## Al<sub>2</sub>SbAsS<sub>6</sub>Se<sub>2</sub> (space group P1)
PET-MAD-S 1.6 (machine-learned potential) results
shear modulus (Hill average): 13.34 GPa
Young's modulus (Hill average): 33.00 GPa
Poisson's ratio (Hill average): 0.236
longitudinal speed of sound in a polycrystal: 3.500 km/s
transverse speed of sound in a polycrystal: 2.056 km/s
elastic Debye temperature: 228.0 K

## YLa<sub>3</sub>Cd<sub>2</sub>O<sub>8</sub> (space group Amm2)
LDA results
formation energy: -2.7 eV per atom

## Ru<sub>3</sub>Ge (space group Fm-3m)
r2SCAN results
remark: doubtful; without LO-TO splitting
highest zone-center phonon: 185 cm⁻¹

## Co3GeSi (space group Cmcm), spins alternating (100) planes
PBEsol results
density: 7.943 g/cm³
mean distance to the nearest neighbour: 2.289 Å

## NiCuYGe<sub>2</sub> (space group I-4m2)
r2SCAN results
theoretical band gap: 0.0 eV

## Ga<sub>5</sub>In<sub>2</sub>As<sub>5</sub>Sb<sub>2</sub> (space group R3m), under 2 GPa pressure
HSE06 results
theoretical band gap: 0.3 eV

## AlPbZnZr (space group Pmmm)
PBEsol results
volume: 19 Å³ per atom

## Al<sub>2</sub>Cr<sub>3</sub>HfC<sub>2</sub> (space group P3m1)
PBEsol results
volume: 12 Å³ per atom